CaBe2PAs (I4mm, No. 107) was studied in GGA-PBEsol, where its calculated smallest direct gap equals 0.590 eV.